[PBEsol on rescaled r²SCAN geometries] Mo (molybdenum) (Im-3m), free-standing [100] nanowire (d = 1.26 nm), 25 atoms per period: DOS at E_F = 1.06 states/(eV atom)
[PBEsol on rescaled r²SCAN geometries] Ta (tantalum) (Im-3m), freestanding (100) thin film (t = 2.98 nm), 18 ML thick: DOS at E_F = 1.04 states/(eV atom)
[DFT (r2SCAN)] Ru (ruthenium) (P63/mmc), freestanding (10-10) thin film (t = 0.23 nm), 2 atomic layers thick, outermost Ru layer on each side 0.78 Å from the subsurface layer before relaxation (remark: the relaxation wasn't fully converged; magnetic here, unlike the bulk, perhaps spuriously): DOS at E_F = 1.10 states/(eV atom)
[LDA on PBEsol geometries] TiSi2 (titanium disilicide) (Fddd), random substitution of silicon by phosphorus, Si-site fraction 18%, overall site fraction 11.9/100: DOS at E_F = 0.24 states/(eV atom)
[RPBE on rescaled r²SCAN geometries] Cu (Fm-3m), free-standing 0.18 nm thick (100) film, 1 atomic layer: DOS at E_F = 0.307 states/(eV atom)
[DFT (r2SCAN)] RhAl (rhodium aluminide) (Pm-3m), freestanding (110) thin film (t = 0.63 nm), 3-atomic-layer slab, ordered Cl adsorption on the top side at a coverage of 8 × 10¹⁴ atoms/cm²: DOS(E_F) normalised by the number of atoms in the conductor = 0.342 states/(eV atom)
[RPBE on rescaled r²SCAN geometries] Ag (silver) (Fm-3m), free-standing [100] nanowire (d = 1.55 nm), 45 atoms per period: DOS at E_F = 0.279 states/(eV atom)
[r²SCAN on PBEsol geometries] RuAl (ruthenium aluminide) (Pm-3m), chemical (antisite) disorder, S_LRO = 0.91, versus 1 for the ordered crystal and 0 for random site occupancy (remark: run without spin, though such a defect may be magnetic): DOS at E_F = 0.75 states/(eV atom), per-atom energy increase over the pristine crystal = 0.052 eV atom⁻¹
[DFT (r2SCAN)] Al3Sc (scandium trialuminide) (Pm-3m), freestanding (111) thin film (t = 1.18 nm), 5-atomic-layer slab, ordered N adsorption on the top side at a coverage of 3.5 × 10¹⁴ atoms/cm²: DOS(E_F) normalised by the number of atoms in the conductor = 0.348 states/(eV atom)
[LDA on PBEsol geometries] TaC (tantalum carbide) (Fm-3m), random substitution of carbon by oxygen, C-site fraction 12%, overall site fraction 5.8/100: DOS at E_F = 0.33 states/(eV atom)
[r²SCAN on PBEsol geometries] W2N (ditungsten nitride) (I41/amd), random distribution of nitrogen vacancies, N-site fraction 36%, overall site fraction 12.0/100: DOS at E_F = 0.50 states/(eV atom)
[PBEsol + non-self-consistent spin-orbit coupling on rescaled r²SCAN geometries] TaN (P-6m2), free-standing 1.3 nm thick (0001) film, 9 atomic layers, both faces Ta-terminated (remark: functionals differ widely on its moments): DOS at E_F = 0.331 states/(eV atom)
[LDA on PBEsol geometries] VSi2 (P6222), randomly placed V atoms on Si sites, 5.8 per 100 lattice sites, or 9% of the Si sites: DOS at E_F = 0.56 states/(eV atom)
[r²SCAN on PBEsol geometries] AlHf (Cmcm), chemical (antisite) disorder, S_LRO = 0.75, versus 1 for the ordered crystal and 0 for random site occupancy (remark: a cell changed shape, which a film might not allow): DOS at E_F = 0.58 states/(eV atom), per-atom energy increase over the pristine crystal = 0.134 eV atom⁻¹
[RPBE on rescaled r²SCAN geometries] Ir (iridium) (Fm-3m), free-standing [111] nanowire (d = 1.22 nm), 55 atoms per period: DOS at E_F = 1.27 states/(eV atom)
[r²SCAN on PBEsol geometries] Ta2N (ditantalum nitride) (P-3m1), random substitution of tantalum by molybdenum, Ta-site fraction 18%, overall site fraction 12.1/100 (remark: a cell changed shape, which a film might not allow): DOS at E_F = 0.44 states/(eV atom)
[DFT-PBEsol] MoSi2 as a non-crystalline solid, melt-and-quench method (remark: a learned potential made the glass): DOS at E_F = 0.39 states/(eV atom), energy above the I4/mmm crystal = 0.443 eV/atom
[LDA on PBEsol geometries] Ni2Al3 (P-3m1), randomly placed Al vacancies, 3.0 per 100 lattice sites, or 5% of the Al sites: DOS at E_F = 0.31 states/(eV atom)
[LDA on PBEsol geometries] ZrSi2 (zirconium disilicide) (Cmcm), random distribution of zirconium vacancies, Zr-site fraction 9%, overall site fraction 2.9/100: DOS at E_F = 0.23 states/(eV atom)
[DFT-PBEsol] IrSi as a non-crystalline solid, melt-and-quench method (remark: a learned potential made the glass): DOS at E_F = 0.28 states/(eV atom), energy above the Pnma crystal = 0.257 eV/atom
[r²SCAN on PBEsol geometries] Mo2N (I41/amd), randomly placed Mo vacancies, 3.1 per 100 lattice sites, or 5% of the Mo sites (remark: the perfect host distorts too; even the perfect host changes shape in PBEsol, so it may not keep this structure): DOS at E_F = 0.50 states/(eV atom)
[PBEsol on rescaled r²SCAN geometries] CoSi (cobalt monosilicide) (P213), freestanding (100) thin film (t = 1.75 nm), 32 atomic layers, both surfaces Co/Si-terminated and cleaved 0.87 Å above the next Co/Si layer (remark: functionals differ widely on its moments): DOS at E_F = 0.460 states/(eV atom)
[LDA on PBEsol geometries] ZrN (zirconium nitride) (Fm-3m), random substitution of nitrogen by hydrogen, N-site fraction 24%, overall site fraction 12.0/100: DOS at E_F = 0.35 states/(eV atom)
[DFT (r2SCAN)] CoSi2 (cobalt disilicide) (Fm-3m), freestanding (111) thin film (t = 0.61 nm), 6 atomic planes, both surfaces ending in Si 0.77 Å above the adjacent Co plane as cut, ordered Cl overlayer adsorbed on the upper surface at a coverage of 8.2 atoms nm⁻²: DOS(E_F) normalised by the number of atoms in the conductor = 0.230 states/(eV atom)